Simulation summary

SrNiGe₂ (Cmcm), (110) surface plane, no spin; r2SCAN; work function: 2.72 eV
Cs₄IrO₄ (C2/m); Boltzmann equation in the hybrid HSE06; share of the lattice thermal conductivity that is tunnelling between modes at 300 K by the Boltzmann equation in HSE06: 20.00 %; mean width of the phonons, as a share of their frequency, at 300 K by the Boltzmann equation in HSE06: 6.30 %
Hg2Ge2AsP3 (C2); HSE06; calculated least direct gap: 0.50 eV; calculated band gap with spin-orbit coupling: 0.48 eV; density: 6.43 g/cm³; energy above competing phases: 7 meV/atom
AgScSe₂ (P3̄m1); r2SCANh; volume: 21.8 Å³/atom